Pd grown pseudomorphically on Cu(100), θ = 2 ML
functional: r2SCAN+rVV10
work function Φ: 5.32 eV
minimum first-layer–substrate Cu distance: 2.63 angstrom
atoms-in-molecules (AIM) charge per atom of the first layer: -0.10 e
magnitude of the Hirshfeld spin moment per top-layer atom: 0.00 Bohr magnetons
top-layer d-band center, εd − EF: -2.06 eV

V_O in an amorphous-Ta2O5 stack between TiN(001) electrodes, N = 8.6×10¹³ cm⁻², a-Ta2O5 site coordinated to 2 Ta, 3.9 Å from the electrode's outermost plane at interface 1
functional: r2SCAN meta-GGA
remark: one site in one model; the oxide holds a little charge at the Fermi level; only its sign was checked against measurements
change in n-type Schottky barrier height, ΔSBH_n (positive with rising EWF): 0.00 eV